Computed values

| compound | symmetry | functional | average volume per atom [Å3/atom] |
|---|---|---|---|
| monoclinic AlYPAs | Cm | SCAN+rVV10 | 23.2 |